Calculated properties

C_Si substitutional defect near the SiO2-on-4H-SiC polar-face interfaces (model 3), 0.8 Å into the 4H-SiC from interface 1, the Si face, (0001), of 4H-SiC against SiO2, at a site bonded to 3 C + 1 O by TASK (remark: one site in one model; shallow levels aren't counted) → stable charge with the Fermi level at the VBM of 4H-SiC 0.00 e, stable charge with the Fermi level at the CBM of 4H-SiC -2 e